First-principles data

BiScO3 (R3m, no. 160), keeping the BiFeO3 lattice by GGA-PBEsol -> average nearest-neighbor distance ⟨d_NN⟩ 1.963 Å, ⟨d_NN⟩ (Sc site, 6-fold coordination) 1.964 Å
Pd, -3% biaxial strain parallel to (110), zero out-of-plane strain by GGA-PBEsol -> average nearest-neighbor distance ⟨d_NN⟩ 2.657 Å, minimum first-shell distance around Pd 2.657 Å, longest Pd–X distance (X = first-shell neighbor) 2.739 Å
rutile-type PdF2 (P42/mnm), on the lattice of CrF2 by GGA-PBE -> average nearest-neighbor distance ⟨d_NN⟩ 2.033 Å, ⟨d_NN⟩ (Pd site, 6-fold coordination) 2.129 Å
Ru2FeV (Fm-3m, no. 225), keeping the Ru2FeSn lattice by GGA-PBEsol -> average nearest-neighbor distance ⟨d_NN⟩ 2.662 Å, ⟨d_NN⟩ (V site, 8-fold coordination) 2.662 Å
GeTi2O6 (C2, no. 5), keeping the HfTi2O6 lattice by GGA-PBEsol -> average nearest-neighbor distance ⟨d_NN⟩ 1.816 Å, ⟨d_NN⟩ (Ge site, 4-fold coordination) 1.793 Å
Ta2O5 (Cmmm), +2% uniaxial strain along [010], other dimensions held by GGA-PBE -> average nearest-neighbor distance ⟨d_NN⟩ 1.961 Å, minimum first-shell distance around Ta 1.936 Å, longest Ta–X distance (X = first-shell neighbor) 2.278 Å
SiP, two-dimensional crystal, -1% in-plane biaxial strain by r²SCAN -> average nearest-neighbor distance ⟨d_NN⟩ 2.254 Å, height difference Δz between the highest and lowest atoms 4.710 Å, minimum first-shell distance around Si 2.251 Å, longest Si–X distance (X = first-shell neighbor) 2.348 Å
ZrRuSi (P-62m, no. 189), shear strain of +6.75% between the [1-100] and [11-20] directions by GGA-PBEsol -> average nearest-neighbor distance ⟨d_NN⟩ 2.542 Å, minimum first-shell distance around Zr 2.687 Å, longest Zr–X distance (X = first-shell neighbor) 3.104 Å